{"formula": "Co2AuCu3Sn6", "sg": "P312, trigonal", "xc": "AM05", "remark": "doubtful: it includes the strain energy of another functional's geometry", "ΔH_f [eV/atom]": 0.03}
{"formula": "Zr2Ru3NiSi3", "sg": "Amm2, orthorhombic", "xc": "PET-OMat-S (machine-learned potential)", "G_VRH [GPa]": 75.66, "Hill-averaged Young's modulus [GPa]": 200.5, "polycrystalline Poisson's ratio ν (Hill average)": 0.325, "longitudinal sound speed in the polycrystalline material [km s⁻¹]": 6.134, "transverse sound velocity v_t of the polycrystalline aggregate [km s⁻¹]": 3.124, "Debye temperature Θ_D from the average sound velocity [K]": 423.0}
{"formula": "Sn5S6(110) surface", "sg": "C2/m, monoclinic", "case": "11.8 Å film", "xc": "HSE06 hybrid DFT", "remark": "doubtful: the cells may differ in a second way, such as a distortion that only some of them made, so their differences needn't come from the stated change", "computed E_gap [eV]": 1.44}
{"formula": "Ta2Nb5", "case": "(0001) film, about 13 Å thick ({111} on the underlying cubic axes), with Ti for the outermost Ta", "xc": "HSE06 hybrid DFT", "computed E_gap [eV]": 0.00}
{"formula": "LiH2SeI", "sg": "Pmma, orthorhombic", "case": "neutral missing iodine atom, 40-atom cell", "xc": "TM", "total magnetization of the cell [μB]": 1, "largest atomic spin magnetic moment [μB]": 0.230}
{"formula": "RbYTl2I6", "sg": "R3", "xc": "HSE06 hybrid DFT", "computed E_gap [eV]": 4.00}
{"formula": "CaLaAsSe(11-20) surface", "sg": "R3m, rhombohedral", "case": "6.4 Å film", "xc": "HISS", "computed E_gap [eV]": 1.01}
{"formula": "ZrPtIn5", "sg": "P4/mmm", "case": "Pd substituting for Pt, 1 in 4", "xc": "r2SCAN meta-GGA", "lattice constant a [Å]": 4.627, "c-axis length [Å]": 7.252, "average of the 8 shortest interatomic distances from the doping site [Å]": 2.764, "volumetric strain based on volume per atom [%]": -0.066}
{"formula": "AlCl3 (aluminum trichloride)", "sg": "R-3, rhombohedral", "case": "sheet, 1 layer", "xc": "HSE06+D3", "remark": "doubtful", "conduction-band effective mass [m_e]": 1.37}
{"formula": "Ba2ScAsO6", "sg": "Fm-3m", "xc": "r2SCAN meta-GGA", "computed largest energy gap near the Fermi level [eV]": 3.427, "computed E_LUMO − E_HOMO [eV]": 3.427}
{"formula": "Zn2CdO3(100) surface", "sg": "Cmc21, orthorhombic", "case": "10.1 Å film", "xc": "SevenNet-l3i5 (machine-learned potential)", "surface energy [J m⁻²]": 0.84}
{"formula": "LuB2C2", "sg": "P4/mbm", "xc": "DFT (PBEsol)", "density of states N(E) averaged over approximately E_F ± 0.4 eV [states/eV per atom]": 0.149}
{"formula": "Pd (palladium)", "sg": "Fm-3m, cubic", "case": "(311) facet, 8.2 Å film", "xc": "HSE06 hybrid DFT", "vacuum work function [eV]": 4.98, "experiment": "Pd (Fm-3m): work function 4.96 eV (298 K, photoelectric)"}
{"formula": "Cd3Zn2Se3Te2", "sg": "Cm", "xc": "HSE06 hybrid DFT", "ΔH_f [eV/atom]": -0.70}
{"formula": "Rb2GeClI2Br", "sg": "Immm, orthorhombic", "xc": "r2SCAN meta-GGA", "computed E_gap [eV]": 1.44}
{"formula": "ZrNb2Mo2(001) surface", "sg": "Cmcm, orthorhombic", "case": "4.7 Å film", "xc": "r2SCAN meta-GGA", "surface energy [J m⁻²]": 2.27}